Calculated properties

HSE06 run on Mg1 Na2 S2 (space group Ibam, #72) (remark: the crystal is unstable) finished: width of the voltage window against Na = 1.17 V